Computed values

Formula & Symmetry & System & Method & Result \\
\hline
Cd2GeAs4 & Pnma & Al substituting for Ge (Al(Ge)), 1 in every 4 substituted & DFT-HSE06 & calculated largest spacing between adjacent energy levels near the Fermi level 0.652 eV; calculated energy gap between occupied and unoccupied states 0.000 eV \\
HfMo2O8 & P-3m1 & sheet, 2 layers & rev-vdW-DF2 & ionization energy 9.00 eV \\